DFT results

At the HSE06-D3(BJ)//r²SCAN+rVV10 level, the reaction Ga* + F* + HNMe2(g) → Ga(NMe2)* + HF(g) at a top Ga atom (originally bonded to 3 F and 2 O) on fluorinated β-Ga2O3 (010) surface with an F coverage of 11.6 nm⁻² (1.37 nm² supercell) (remark: not checked against measurements; the surface is metastable, as it has a lower form) shows an energy change on ligand uptake of -0.57 eV.
According to rev-vdW-DF2//r²SCAN+rVV10, the reaction RuCl2(CO)* + CO(g) → RuCl2(CO)2* at the added Ru atom (originally bonded to 3 Ru) on Ru(0001) with an adatom (1.57 nm² supercell) (remark: not checked against measurements; a state may be metastable; its electronic state is in doubt) has an energy change on ligand uptake of -2.22 eV.
According to rev-vdW-DF2//r²SCAN+rVV10, the reaction Zr(acac)3* + F* + Hacac(g) → Zr(acac)4* + HF(g) at a top Zr atom (originally bonded to already come out onto the surface, 6.4 Å from its site, and has 6 F) on fluorinated (-111) surface of monoclinic ZrO2 with 18.0 F atoms per nm² (1.33 nm² cell of a rebuilt version of the surface) (remark: not checked against measurements; a state may be metastable; crowded by its periodic images; includes a rearrangement of the surface; the surface has many rebuilt forms, and lower ones may exist; the surface is metastable, as it has a lower form) has an energy change on ligand uptake of 0.72 eV.
According to r²SCAN+rVV10, the reaction HfCl* + F* + SiCl4(g) → HfCl2* + SiFCl3(g) at a top Hf atom (originally bonded to 5 F and 1 O) on am-HfO2 with 6.7 F per nm² of surface (1.19 nm² supercell) (remark: not checked against measurements; a state may be metastable; one patch of a glass that a learned potential made; the surface is metastable, as it has a lower form) has an energy change on ligand uptake of -0.29 eV.
According to rev-vdW-DF2//r²SCAN+rVV10, the reaction Al(acac)* + F* + Sn(acac)2(g) → Al(acac)2* + SnF(acac)(g) at a top Al atom (originally bonded to 5 F) on amorphous AlF3 (1.39 nm² cell) (remark: not checked against measurements; crowded by its periodic images; one site of one small amorphous model) has an energy change on ligand uptake of -0.75 eV.
At the RPBE//r²SCAN+rVV10 level, the reaction HfBr* + F* + HBr(g) → HfBr2* + HF(g) at a top Hf atom (originally bonded to 6 F) on HfF4(100) surface (1.52 nm² supercell) (remark: not checked against measurements; a state may be metastable) shows an energy change on ligand uptake of 0.76 eV.
According to RPBE//r²SCAN+rVV10, the reaction AlH2* + F* + H2(g) → AlH3* + HF(g) at a top Al atom (originally bonded to 3 O and 3 F) on surface-fluorinated α-Al2O3(0001), 15.3 F nm⁻² (1.37 nm² supercell) (remark: not checked against measurements) has an energy change on ligand uptake of 1.71 eV.
At the r²SCAN+rVV10 level, the reaction Zn(CH3CN)* + CH3CN(g) → Zn(CH3CN)2* at a top Zn atom (originally bonded to 4 F and 1 O) on fluorinated ZnO(10-10) in the wurtzite structure, 11.9×10¹⁴ F/cm² (1.34 nm² supercell) (remark: not checked against measurements; the surface is metastable, as it has a lower form) shows an energy change on ligand uptake of -1.04 eV.
At the rev-vdW-DF2//r²SCAN+rVV10 level, the reaction HfCl2* + F* + SiCl4(g) → HfCl3* + SiFCl3(g) at a top Hf atom (originally bonded to 6 F) on amorphous HfF4 (1.39 nm² cell) (remark: not checked against measurements; a state may be metastable; one site of one small amorphous model) shows an energy change on ligand uptake of -0.07 eV.
At the RPBE//r²SCAN+rVV10 level, the reaction Sc(acac)2* + F* + Hacac(g) → Sc(acac)3* + HF(g) at a top Sc atom (originally bonded to 6 F) on ScF3(100) (6-fold coordinated site) (1.62 nm² supercell) (remark: not checked against measurements; a state may be metastable; crowded by its periodic images) shows an energy change on ligand uptake of 2.60 eV.
According to RPBE//r²SCAN+rVV10, the reaction In(NMe2)2* + F* + HNMe2(g) → In(NMe2)3* + HF(g) at a top In atom (originally bonded to 6 F) on InF3(01-12) surface (1.17 nm² supercell) (remark: not checked against measurements; a state may be metastable) has an energy change on ligand uptake of 0.92 eV.
According to RPBE//r²SCAN+rVV10, the reaction Y* + F* + H2(g) → YH* + HF(g) at a top Y atom (originally bonded to 8 F) on YF3(010) (1.66 nm² cell) (remark: not checked against measurements) has an energy change on ligand uptake of 2.18 eV.
At the HSE06-D3(BJ)//r²SCAN+rVV10 level, the reaction La* + F* + CH3COOH(g) → La(CH3COO)* + HF(g) at a top La atom (originally bonded to 9 F) on LaF3(0001) (1.33 nm² cell) (remark: not checked against measurements) shows an energy change on ligand uptake of -0.13 eV.
At the ωB97M-V//r²SCAN+rVV10 level, the reaction Ti* + Hacac(g) → Ti(acac)* + H* (on O) at a top Ti atom (originally bonded to 5 O) on clean (101) surface of anatase TiO2 (1.55 nm² supercell) (remark: not checked against measurements) shows an energy change on ligand uptake of -1.55 eV.
According to r²SCAN+rVV10, the reaction Al* + CO(g) → Al(CO)* at a top Al atom (originally bonded to 4 F and 2 O) on amorphous AlOF (in a rebuilt form of the surface, 1.39 nm² cell) (remark: not checked against measurements; a state may be metastable; one site of one small amorphous model) has an energy change on ligand uptake of -0.05 eV.
According to HSE06-D3(BJ)//r²SCAN+rVV10, the reaction Zn(acac)* + F* + Sn(acac)2(g) → Zn(acac)2* + SnF(acac)(g) at the added Zn atom (originally bonded to 5 F) on ZnF2(110) slab with one more ZnF2 unit (1.65 nm² supercell) (remark: not checked against measurements) has an energy change on ligand uptake of -0.63 eV.